Simulation summary

perovskite LaScO3, (001) film at +1% biaxial strain, space group P21/m, pseudocubic axes a ≤ b, single domain at 0 K and fixed strain by DFT (PBEsol) (remark: not checked against measurements) -> mean static dielectric constant ε0 33.3, total (electronic + ionic) out-of-plane dielectric constant 30.1, static dielectric constant ε0 in the a direction 34.1, static κ along the b axis 35.7, static dielectric tensor component εcc 30.1
non-crystalline In–Ga–Zn oxide with [In]:[Ga]:[Zn] = 3:1:2, In atom (bonded to 5 O at 2.08 to 2.22 Å), defect-free, melt-quenched sample 7 by DFT (r2SCAN) (remark: such values missed their lab check, which had only other elements; a learned potential made the glass) -> nuclear quadrupole interaction constant C_Q(¹¹⁵In) 117 MHz, asymmetry ηQ of the quadrupole coupling tensor 0.66
Al2O3(0001) (α phase, bare surface), reaction Al* + 3 HCl(g) + 2 pyridine(g) → Al vacancy holding 3 H + AlCl3(py)2(g) (py = pyridine) at a top Al atom (originally bonded to 3 O), 1.37 nm² slab cell by RPBE//r²SCAN+rVV10 (remark: not checked against measurements) -> overall ΔE per removed atom -2.76 eV
gas-phase reaction NbEtF4 → NbF4 + Et by ωB97M-V//PBE0-D3(BJ) (remark: not checked against measurements) -> bond dissociation enthalpy at 298 K 212.9 kJ mol⁻¹, ΔrG (298 K, 1 bar) 158 kJ mol⁻¹, ΔrG (500 K, 1 bar) 119 kJ mol⁻¹, ΔrG (700 K, 1 bar) 81 kJ mol⁻¹
monoclinic As2Se3 [P21/c], Cu on As's site, on the 4e site with 3 Se neighbours at a mean 2.43 Å by r²SCAN+rVV10 with HSE06 band edges + a polaron self-interaction correction (remark: less sure for a partly filled d or f shell; may be too deep; this method missed its lab check) -> ε(-/2-) − Ev 1.40 eV, Ec − ε(-/2-) 0.60 eV
decomposition of surface-bound CH3CH2OH to surface-bound CH3CHOH and hydrogen adatom on Cu(111) by r²SCAN+rVV10//rev-vdW-DF2 (remark: not checked against measurements) -> reaction energy with each species adsorbed separately 0.78 eV
substitutional Cl (Si site) at the (111) twin boundary of NiSi in the MnP structure, GB solute coverage = 2.63 atoms nm⁻² by DFT (r2SCAN) -> minimum Cl–Ni separation 2.25 angstrom, expansion normal to the boundary relative to the clean boundary 0.19 angstrom
a-InGaZnO4 obtained at a quenching rate of 270 K ps⁻¹, O atom (bonded to 2 In and 2 Ga at 1.82 to 2.62 Å), defect-free, melt-quenched sample 2 by r²SCAN with semicore states (remark: such values missed their lab check; a learned potential made the glass) -> ¹⁷O quadrupole coupling constant (C_Q) 4.42 MHz
H abstraction from H2O2* by Me-amd* yielding OOH* and HMe-amd* on the (111) surface of rhodium, HMe-amd: N,N'-dimethylacetamidine, Me-amd: N,N'-dimethylacetamidinate by harmonic transition-state theory on rev-vdW-DF2 (remark: this method missed its lab check on barriers; further bonds break past the saddle) -> common logarithm of the rate constant of the forward reaction in s⁻¹ per site, at 200 °C and unit coverages 12.7, common logarithm of the rate constant of the forward reaction in s⁻¹ per site, at 300 °C and unit coverages 12.5, common logarithm of the rate constant of the forward reaction in s⁻¹ per site, at 400 °C and unit coverages 12.4
sigma-5 (310)[001] symmetric tilt grain boundary in fcc Al with Cu impurity, solute replacing Al at 3.0 Å from the GB plane, coverage of 1 atom per 1.01 nm² by DFT (r2SCAN) (remark: this method missed its lab check) -> dopant or impurity segregation energy, bulk Al substitutional site as zero (negative if trapped) -0.01 eV
amorphous In-Ga-Zn oxide (In:Ga:Zn = 4:1:1), O atom (bonded to 3 In and 1 Ga; 3.22 Å from the defect) at interstitial H (charge -1; as a hydroxyl; nearest metals Ga at 2.5 Å, Zn at 2.7 Å, In at 2.7 Å, Zn at 3.1 Å and In at 3.2 Å) by HSE06 on r²SCAN geometries (remark: such values missed their lab check; a learned potential made the glass; it may ionize in a larger cell; metals trap two of the electrons, and in HSE06 such forms are almost never as stable as charge +1) -> ¹⁷O quadrupole coupling constant (C_Q) -2.68 MHz
Al-doped monoclinic HfO2 (P21/c) with Al on 12.5% of cation sites and charge-compensating vacancies on 3.12% of O sites, zero pressure, one Hf28Al4O62 SQS by hybrid DFT (HSE06) (remark: not checked against measurements) -> ε∞ (mean) 4.13
reaction BiO(g) → Bi(g) + O(g) by PBE0-D3(BJ)//ωB97X-D3(BJ) (remark: not checked against measurements) -> BDE(0 K) 3.47 eV
an isolated pair of neutral Ga and Pb atoms, lowest electronic state found, spin-unrestricted by scalar-relativistic r²SCAN -> ⟨S²⟩ at 0.8 Å 0.75, ⟨S²⟩ at 0.9 Å 0.75, ⟨S²⟩ at 1 Å 0.76, ⟨S²⟩ at 1.1 Å 0.76, ⟨S²⟩ at 1.2 Å 0.76, ⟨S²⟩ at 1.3 Å 0.76
extra H atom at an interstitial site near the amorphous Hf0.5Zr0.5O2/amorphous SiO2 interface, z = 1.3 Å into a-SiO2 (z = 0 at interface 1), nearest bonded atoms 1 O at q = +1 and 1 Si at q = -1, εF = ε_VBM of a-Hf0.5Zr0.5O2, μ set by molecular H2 by DFT (r2SCAN) (remark: one site in one model; not checked against measurements) -> E_f (q = +1) -2.46 eV
pre-reactive complex for the protonolysis reaction ScCl3 + H2O2 → Sc(OOH)Cl2 + HCl in the gas phase, spin multiplicity 1 by ωB97M-V//ωB97X-D3(BJ) (remark: not checked against measurements) -> enthalpy at 298 K with respect to the infinitely separated reactants -113.3 kJ mol⁻¹